DFT results

With r2SCAN ΔSCF on r2SCAN+rVV10 geometries, we obtain for a surface Ir atom (bonded to 9 Ir, and to C of the adsorbate; 0.1 Å above the adsorbate-free surface's top heavy atom) beside the adsorbed product of the step OMe* → H2C=O* + H* (earlier: OMe is adsorbed alone) on bare Ir(111) (coverage 0.98 per nm²) (remark: the product may have lower forms) an Ir 4f7/2 core-level binding energy relative to E_F (calibrated against one experimental peak) of 60.45 eV, an Ir 4f7/2 chemical shift referenced to the substrate's own Ir 4f7/2 line of -0.36 eV, an initial-state contribution to the substrate-referenced iridium 4f7/2 binding-energy shift of -0.50 eV and an Ir 4f7/2 XPS shift due to final-state effects, measured from the substrate's own peak of 0.14 eV.